At the GFN1-xTB (tight binding) level, SiGe3 in P-4m2 shows a bulk modulus of 73 GPa.
At the GGA-PBE level, GaAl4As5 in No. 82 shows a calculated band gap of 1.5 eV.
According to GGA-PBE, the (10-11) surface of hexagonal GeSb2Te4 in R-3m (11.2 Å film) has a density of states within about 0.2 eV of the Fermi level of 0.401 states/eV per atom.
According to GGA-PBEsol, the (110) surface of Fe2PtNi in Pmmm (6.3 Å film) has a net moment of 1.7 μB/atom.